First-principles data

According to rev-vdW-DF2, AlH2(CH3)* dissociation to AlH(CH3)* + H* on the (110) face of Al-terminated D0₂₃ (ZrAl3-type) ZrAl3 has a r(Al···H) of the scissile bond in the transition structure of 3.09 Å, a magnitude of the imaginary frequency at the transition state in the rigid-slab approximation of 263 cm-1, a Q_ads^TS (Bader, net) of -1.23 e and a zero-point energy correction to the forward activation energy of -0.07 eV.